Calculated properties

Bi1 Sb1 Se2 Te1 [R3m], neutral antisite bismuth on the antimony sublattice (BiSb), vs. pure elements, 35 atoms/cell by revPBE+D3 (remark: doubtful: it includes the strain energy of another functional's geometry) → formation energy -0.27 eV
Fe1 Li1 P1 [P4/nmm], neutral lithium vacancy (VLi), vs. pure elements, 24 atoms/cell by vdW-DF-C09 → formation energy 1.78 eV
silicon-I by PBEsol → lattice constant a 5.431 Å [measured: a = 5.431 Å (diamond cubic, 300 K)]
CoNiGeSi [P21], (100) surface, 4.6 Å film by PET-OMat-S (machine-learned potential) → surface energy 1.08 J/m²